Calculated properties

(pentafluorophenyl)silver(I) (No. 63), (110) slab, F termination above F, C, CF and C, from the bulk band edges / r2SCAN+rVV10 / E<sub>vac</sub> − E<sub>CBM</sub>: 3.43 eV
Ag<sub>2</sub>HgSiS<sub>4</sub> (010) (No. 31), Ag<sub>2</sub>S<sub>2</sub> termination above SiS, from the bulk band edges / HSE06 / E<sub>vac</sub> − E<sub>CBM</sub>: 4.33 eV